Calculated properties

Task: estimate the DFT-PBEsol result for perovskite-phase SrTiO3 with Zn occupying 1 of the Ti sites and La occupying 2 of the Sr sites in 8 formula units (lowest arrangement found, stress-free, space group P1, pseudocubic axes a ≤ b ≤ c, single domain at 0 K and fixed strain) (remark: the same calculation in r2SCAN+rVV10 missed its lab check; the cell is polar, so this may be a frozen ferroelectric's response; omits the quantum motion that keeps real SrTiO3 non-polar).
Answer: average total (electronic + ionic) dielectric constant 118, static k-value in the a direction 108, εb(0) 145 and static dielectric tensor component εcc 101

Q: What does rev-vdW-DF2 give for As substituting for one Ru atom in the outermost plane of stepped Ru(10-15)?
A: The h_As above the clean-surface top atomic plane is 0.05 angstrom, the Δr(As) relative to the lattice site is 0.06 angstrom, the As–Ru nearest-neighbour distance is 2.59 angstrom, the Bader effective charge of As is -0.20 e and the maximum displacement of the host atoms is 0.10 angstrom.

Q: What does r2SCAN+rVV10//rev-vdW-DF2 give for Al(N(CH3)2)(CH3)2 adsorbed on Al-terminated Al3Ta(110) (remark: the same calculation in rev-vdW-DF2 missed its lab check; some starts fell apart, so it may be short-lived)?
A: The adsorption energy, with more negative values meaning stronger binding is -2.19 eV and the formation energy ΔEf with respect to solid aluminum and gaseous CH4, NH3 and H2 is 1.02 eV.

Q: What does a collision-limit estimate on PBE0-D3(BJ) with Lindemann falloff give for the gas-phase reaction CH3CH2I → C2H5 + I (remark: not checked against measurements)?
A: The log10 of the upper limit to the rate constant in s⁻¹ at 300 °C in 100 Pa of N2 is -5.4.

Task: estimate the PBE0-D3(BJ) result for the gas-phase reaction SiH3OH → SiH2O + H2.
Answer: imaginary frequency of the transition state (magnitude) 1348 1/cm, Si–H distance in the transition state, breaking bond 1.756 angstrom, O–H distance in the transition state, breaking bond 1.508 angstrom and dTS(H–H) of the forming bond 0.942 angstrom

Task: estimate the transition-state theory on optB88-vdW//r2SCAN+rVV10 result for the reaction CH3O3S* + H2 → MeSO3H + H* at a full inhibitor layer of methanesulfonic acid (bound by MeSO3H → CH3SO3* + ½ H2; 6.1 per nm²) on clean tungsten (110) surface (1.48 nm² cell, gas at 10 Pa) (remark: r2SCAN+rVV10 missed its lab check on layers' densities and losses; a higher saddle may lie on the way; the loss may only thin the layer).
Answer: log10 of the net rate per site in s⁻¹ at 150 °C, ignoring competing reactions -10.0, log10 of the net rate per site in s⁻¹ at 250 °C, ignoring competing reactions -7.5, log10 of the net rate per site in s⁻¹ at 350 °C, ignoring competing reactions -5.7 and log10 of the net rate per site in s⁻¹ at 450 °C, ignoring competing reactions -4.5

Task: estimate the dielectric-dependent r2SCAN hybrid on r2SCAN geometries result for O-site N at a c-type TSD in hexagonal OZn (P63mc, No. 186) (Burgers vector [0001], line along [0001], lowest core structure found, one defect per 10.4 Å of line) (remark: the same calculation in r2SCAN missed its lab check in Si).
Answer: segregation energy from the bulk (charge state 0) to the dislocation core (charge state +2), Fermi level at mid-gap, sign chosen so that positive means attraction 1.75 eV

Task: estimate the LAK + Boltzmann transport with a constant mean free path result for hexagonal CW (P-6m2, No. 187) (r2SCAN structure) (remark: the same calculation in r2SCAN missed its lab check).
Answer: single-band carrier concentration at 295 K from the absolute value of the mean RH 0.436 ×10²² cm⁻³ and Hall mobility μH at 295 K per nanometer of mean free path 3.93 cm² V⁻¹ s⁻¹